Computed values

With r²SCAN+rVV10, we obtain for Nb9Pd in R-3m, No. 166 a formation enthalpy of -0.04 eV per atom.
Calculations on Pt3Hg2Pb in P6/mmm, No. 191 with r2SCAN yield a formation enthalpy of -0.19 eV per atom.